DFT results

1. Zr3RhSe [Cmcm, No. 63]: DFT (r2SCAN) reflectivity for light of wavelength 450 nm 43 %, reflectivity for light of wavelength 550 nm 51 %, reflectivity for light of wavelength 633 nm 53 %, reflectivity for light of wavelength 650 nm 55 %
2. Ca3Cr3(PO4)4 [P-1, No. 2]: r2SCAN+U c-axis hole effective mass 4.5 m0